Simulation summary

* single N-for-O substitution in a low-density model of amorphous InGaZnO4 at 4.75 g/cm³, in place of O that had bonds to Ga (1.88 Å), Zn (2.01 Å) and In (2.26 and 2.45 Å), n-type limit (E_F at CBM), ½N2 and ½O2 reservoirs: HSE06 (remark: a learned potential made the glass; not checked against measurements, and a related check on crystals missed; a single hole may be bound too weakly; one site in one model) formation energy (charge 0) 4.42 eV
* LiTaO3 in R3c, structure type LiNbO3, tensile axis ∥ [10-11], other σ_ij = 0: r²SCAN volume change (at 1% tensile strain) 0.5 %, volume change (at 2.5% tensile strain) 1.3 %, volume change (at 5% tensile strain) 2.8 %, volume change (at 7.5% tensile strain) 4.7 %, volume change (at 8.8% tensile strain) 6.0 %, volume change (at 10% tensile strain) 7.2 %
* hydroxylated α-Al2O3(0001) termination with 15.3 μ-OH/nm², Cl atom (bonded to Hf; accepting an H bond from O; one of 4 alike) of intact adsorbed HfCl4, adsorbate coverage of 0.73 per nm²: r²SCAN ΔSCF on r²SCAN+rVV10 geometries (remark: its lab check passed, but had no case like this) core-level Cl 2p3/2 binding energy (from the vacuum level of the adsorbate-free surface, calibrated to one measured line) 202.12 eV
* MoSi2 in I4/mmm, C11b phase, pure shear stress on the (013) plane in the [100] direction: PBEsol (remark: not checked against measurements) engineering shear strain at the peak stress 21 %
* gas-phase reaction ZrEt4 → ZrEt3 + Et: PBE0-D3(BJ) Zr-C distance to the leaving ligand in the reactant 2.226 Å, total Wiberg-Mayer bond order to the leaving ligand 0.85, relaxed force constant of the bond that breaks 173 N/m, Bader charge on the leaving ligand in the reactant -0.54 e, electronic dissociation energy to unrelaxed fragments 339 kJ/mol
* TiN(111) covered by 2/3 ML O + 1/3 ML OH, both on the N sites that continue the bulk lattice, F atom (in C4HF5, which has no bond to the surface; bonded to C; F-C 1.32 Å; one of 4 alike) of reacted hexafluorobutadiene (split into C4HF5 (with H from the slab, with no bond to the surface) and HF (with H from the slab, with no bond to the surface)), adsorbate coverage of 1.08 per nm²: PBEsol ΔSCF on r²SCAN+rVV10 geometries (remark: its lab check passed, but had no case like this; an idealized termination; other products may be lower) core-level F 1s binding energy (from the Fermi level, calibrated to one measured line) 687.56 eV
* amorphous In-Ga-Zn-O (In:Ga:Zn = 1:1:2), O atom (bonded to 2 In and 1 Zn; 2.78 Å from the defect) at interstitial H (charge -1; as H on metal; nearest metals In at 1.8 Å, In at 1.9 Å, Zn at 2.2 Å, Zn at 2.9 Å and Zn at 3.2 Å): r²SCAN (remark: not checked against measurements; a learned potential made the glass; usually not the lowest form at this charge; includes a lasting rearrangement of the glass; without the cell's charged background, about 0.2 eV higher per unit of positive charge; with the core hole its sign may differ) initial-state O 1s binding-energy shift (relative to its element's mean in the defect-free film) -0.62 eV, initial-state O 1s binding-energy shift (relative to the same atom without the defect) -0.19 eV
* gaseous GaCl2, name: gallium dichloride: binary-encounter-Bethe (BEB) theory on Hartree-Fock orbitals with an ωB97M-V threshold (remark: not checked against measurements) total electron-impact ionization cross section at 10 eV 0.0611 Å², total electron-impact ionization cross section at 12 eV 0.246 Å², total electron-impact ionization cross section at 15 eV 1.31 Å², total electron-impact ionization cross section at 20 eV 3.61 Å², total electron-impact ionization cross section at 30 eV 6.44 Å², total electron-impact ionization cross section at 50 eV 8.65 Å²